formula	space group	method	result
Cs2Rb2ZnBi2	R-3m	r²SCAN+rVV10	electrons per atom (filled shells, Bi 6s) 1.8; band centre from the valence band top (filled shells, Bi 6s) -9.71 eV; electrons per atom (filled shells, Bi 6p) 4.6; band centre from the valence band top (filled shells, Bi 6p) -0.77 eV
Sc10Ge6C	P-31m, #162	r²SCAN	electrons per atom (filled shells, C 2p) 3.5; band centre from the Fermi level (filled shells, C 2p) -2.51 eV
Mn3Pd12Ge	P4/mmm	r²SCAN	electrons per atom (filled shells, Mn 3d) 5.4; band centre from the Fermi level (filled shells, Mn 3d) -2.86 eV; electrons per atom (filled shells, Pd 4d) 9.3; band centre from the Fermi level (filled shells, Pd 4d) -2.71 eV; electrons per atom (filled shells, Ge 4s) 1.5; band centre from the Fermi level (filled shells, Ge 4s) -8.48 eV
TlBiPa2O8	I-4	r²SCAN	electrons per atom (filled shells, O 2p) 4.7; band centre from the valence band top (filled shells, O 2p) -2.81 eV
RuNbAs	Pnma, #62	r²SCAN	electrons per atom (filled shells, As 4p) 3.4; band centre from the Fermi level (filled shells, As 4p) -5.38 eV
La3AsO3	C2/m, #12	r²SCAN	electrons per atom (filled shells, La 5d) 1.3; band centre from the valence band top (filled shells, La 5d) -3.81 eV; electrons per atom (filled shells, La 4f) 0.2; band centre from the valence band top (filled shells, La 4f) -3.11 eV; electrons per atom (filled shells, As 4s) 1.6; band centre from the valence band top (filled shells, As 4s) -9.47 eV
Pu2NaBr6	R3, #146	r²SCAN+U	electrons per atom (filled shells, Pu 6d) 1.6; electrons per atom (filled shells, Pu 5f) 5.6; band centre from the valence band top (filled shells, Pu 5f) -1.22 eV; electrons per atom (filled shells, Br 4p) 5.4; band centre from the valence band top (filled shells, Br 4p) -4.13 eV
SrPd2Al2	P4/nmm	r²SCAN	electrons per atom (filled shells, Pd 4d) 9.4; band centre from the Fermi level (filled shells, Pd 4d) -3.60 eV; electrons per atom (filled shells, Al 3p) 2.2; band centre from the Fermi level (filled shells, Al 3p) -2.68 eV
AuCuY2	Amm2, #38	r²SCAN	electrons per atom (filled shells, Y 4d) 2.1; band centre from the Fermi level (filled shells, Y 4d) -2.10 eV; electrons per atom (filled shells, Cu 3d) 9.7; band centre from the Fermi level (filled shells, Cu 3d) -3.19 eV; electrons per atom (filled shells, Au 5d) 9.5; band centre from the Fermi level (filled shells, Au 5d) -5.45 eV
C6H6BrNO2	P21/c, #14	r²SCAN+rVV10	electrons per atom (filled shells, C 2p) 2.5; band centre from the valence band top (filled shells, C 2p) -5.32 eV; electrons per atom (filled shells, H 1s) 0.6; band centre from the valence band top (filled shells, H 1s) -6.45 eV; electrons per atom (filled shells, O 2p) 4.6; band centre from the valence band top (filled shells, O 2p) -3.94 eV
Zn4Mg9Ca11	Cmmm, #65	r²SCAN	electrons per atom (filled shells, Zn 3d) 10; band centre from the Fermi level (filled shells, Zn 3d) -7.28 eV
Ba6PSe4	Cmcm, #63	r²SCAN+rVV10	electrons per atom (filled shells, Ba 5p) 6.0; band centre from the Fermi level (filled shells, Ba 5p) -14.37 eV; electrons per atom (filled shells, P 3p) 4.9; band centre from the Fermi level (filled shells, P 3p) -1.83 eV; electrons per atom (filled shells, Se 4p) 5.5; band centre from the Fermi level (filled shells, Se 4p) -3.42 eV
KBaCuH4	P21/m	r²SCAN	electrons per atom (filled shells, H 1s) 1.5; band centre from the valence band top (filled shells, H 1s) -2.68 eV
Zn2Sr	P63/mmc, #194	r²SCAN	electrons per atom (filled shells, Zn 3d) 10; band centre from the Fermi level (filled shells, Zn 3d) -7.27 eV
C13H5Cl4N2S	P-1, #2	r²SCAN+rVV10	electrons per atom (filled shells, S 3p) 3.3; band centre from the valence band top (filled shells, S 3p) -4.84 eV; electrons per atom (filled shells, Cl 3p) 5.0; band centre from the valence band top (filled shells, Cl 3p) -4.43 eV
CoYb2BaO5	Pnma, #62	r²SCAN+U	electrons per atom (filled shells, Co 3d) 7.2; band centre from the valence band top (filled shells, Co 3d) -3.25 eV; electrons per atom (filled shells, O 2p) 5.1; band centre from the valence band top (filled shells, O 2p) -2.88 eV
C4H5NO2S2	P212121	r²SCAN+rVV10	electrons per atom (filled shells, N 2p) 3.7; band centre from the valence band top (filled shells, N 2p) -6.49 eV; electrons per atom (filled shells, S 3p) 4.1; band centre from the valence band top (filled shells, S 3p) -2.43 eV
Zn2CoO4	P4122	r²SCAN+U	electrons per atom (filled shells, Zn 3d) 9.9; band centre from the valence band top (filled shells, Zn 3d) -4.62 eV; electrons per atom (filled shells, Co 3d) 6.9; band centre from the valence band top (filled shells, Co 3d) -3.89 eV; electrons per atom (filled shells, O 2p) 5.1; band centre from the valence band top (filled shells, O 2p) -3.41 eV
AuAg2Mn	I-4m2, #119	r²SCAN	electrons per atom (filled shells, Mn 3d) 5.4; band centre from the Fermi level (filled shells, Mn 3d) -3.69 eV; electrons per atom (filled shells, Ag 4d) 9.8; band centre from the Fermi level (filled shells, Ag 4d) -5.03 eV; electrons per atom (filled shells, Au 5d) 9.7; band centre from the Fermi level (filled shells, Au 5d) -4.78 eV
SrLa5In6	Immm	r²SCAN	electrons per atom (filled shells, In 5p) 2.1; band centre from the Fermi level (filled shells, In 5p) -1.42 eV
SnZnHf4C2	P-6m2, #187	r²SCAN	electrons per atom (filled shells, Sn 5p) 2.8; band centre from the Fermi level (filled shells, Sn 5p) -3.35 eV; electrons per atom (filled shells, C 2p) 3.3; band centre from the Fermi level (filled shells, C 2p) -3.61 eV
Ga2Ba6I3Br	C2/m, #12	r²SCAN+rVV10	electrons per atom (filled shells, Ba 5p) 6.0; band centre from the Fermi level (filled shells, Ba 5p) -14.52 eV; electrons per atom (filled shells, Ga 4s) 1.7; band centre from the Fermi level (filled shells, Ga 4s) -5.26 eV; electrons per atom (filled shells, Ga 4p) 3.5; band centre from the Fermi level (filled shells, Ga 4p) -0.57 eV
Hf3K2OF12	R-3m, #166	r²SCAN	electrons per atom (filled shells, K 3p) 6.0; band centre from the valence band top (filled shells, K 3p) -9.38 eV; electrons per atom (filled shells, Hf 5d) 1.4; band centre from the valence band top (filled shells, Hf 5d) -3.19 eV; electrons per atom (filled shells, O 2p) 4.9; band centre from the valence band top (filled shells, O 2p) -0.99 eV
SnAgYSr	F-43m, #216	r²SCAN	electrons per atom (filled shells, Sn 5p) 3.6; band centre from the Fermi level (filled shells, Sn 5p) -2.21 eV